IrTiGe in No. 62 | r²SCAN | density of states within about 0.4 eV of the Fermi level: 0.642 states/eV per atom | shear modulus (Hill average): 82.25 GPa | Young's modulus (Hill average): 217.7 GPa | Poisson's ratio (Hill average): 0.323 | longitudinal speed of sound in a polycrystal: 5.264 km/s | transverse speed of sound in a polycrystal: 2.690 km/s
Fe$_{5}$ZrSc$_{4}$ in No. 123, P = 6 GPa | GGA-PBEsol | elastic Debye temperature: 419.1 K
GaSr$_{3}$ in No. 123 | r²SCAN | bulk modulus: 19 GPa
Li6PO5Br in F-43m | GGA-PBEsol | formation energy: -2.23 eV/atom
Ir$_{4}$Ru$_{3}$ in No. 139, at the lattice parameters of Ni$_{3}$Ir$_{4}$ | PBEsol+DMFT | largest lasting moment of a d shell in the paramagnet: 0.106 μB | largest instantaneous moment of a d shell: 1.554 μB | mass enhancement of the quasiparticles: 1.090
Fe$_{2}$Y$_{4}$Cd$_{3}$ in No. 10 | r²SCAN | bulk modulus: 58 GPa
La8Au2Ag in C2/m | PET-MAD-S 1.6 (machine-learned potential) | shear modulus (Hill average): 9.89 GPa | Young's modulus (Hill average): 26.77 GPa | Poisson's ratio (Hill average): 0.354 | longitudinal speed of sound in a polycrystal: 2.365 km/s | transverse speed of sound in a polycrystal: 1.124 km/s | elastic Debye temperature: 119.7 K
TaSiC2 in P-4m2 | PET-MAD-S 1.6 (machine-learned potential) | shear modulus (Hill average): 85.84 GPa | Young's modulus (Hill average): 226.4 GPa | elastic constant C11: 365.6 GPa | elastic constant C12: 95.36 GPa | elastic constant C13: 159.3 GPa | elastic constant C33: 312.3 GPa
B$_{6}$As$_{5}$Sb in No. 8, (001) biaxial strain, ε = +2% | HSE | lattice constant a: 18.18 Å | lattice constant b: 3.497 Å | lattice constant c: 5.919 Å | density: 5.279 g/cm³ | mean distance to the nearest neighbour: 2.093 Å | shortest distance from As to its first shell of neighbours: 2.043 Å
Au$_{3}$AsSe$_{4}$ in No. 215 | BEEF-vdW | calculated band gap: 0.00 eV
RuTiSr$_{2}$O$_{6}$ in No. 123, P4/mmm ordering, 33% unlike pairs | GGA-PBEsol | density of states within about 0.4 eV of the Fermi level: 0.337 states/eV per atom | energy relative to the Fm-3m order: 13.41 meV/atom
zircon-type VLuO$_{4}$ in No. 141, (001) biaxial strain, ε = +1.5% | HSE | strain normal to the (001) plane: -0.786 %